First-principles data

formula  symmetry  theory  remark  formation energy per atom [eV atom⁻¹]
tetragonal Ti2Au  I4/mmm, #139  SCAN  -  -0.51
Cd2Sn2AsP2Sb  C2  r2SCAN  -  -0.14
hexagonal WSnS2Se2  P-6m2, #187  BEEF-vdW  doubtful: it relaxed to a cell whose proportions differ from the given one's by over 8%  -0.26
trigonal Sn2HfS3Se3  P3m1, #156  r2SCAN+D3(BJ)  -  -0.91
tetragonal TiWRu4Al2  P4/mmm, #123  LAK  -  -0.79
monoclinic Pt2GeSi  Cm, #8  PBEsol  -  -0.50
monoclinic CsRb3Tl2Ag2Te4  Pm, #6  r2SCAN  -  -0.76
HgZn3S4  P3m1  PET-OMAD-S (machine-learned potential)  -  -0.64
HfAu4Al3  P4/mmm  PET-OMat-S (machine-learned potential)  -  -0.40
trigonal Cu2Ga3  P-3m1, #164  r2SCAN+SOC  -  -0.04
monoclinic InGa3S4Te2  Cm, #8  PBEsol  -  -0.54
monoclinic Rb2InLuS4  P2/m, #10  r2SCAN  -  -1.61